BiSbBr6 in C2 by DFT-PBE (remark: doubtful: it includes the strain energy of another functional's geometry) → energy of mixing ΔE_mix (reference states: BiBr3 and SbBr3, both in space group C2/m) 0.314 meV atom⁻¹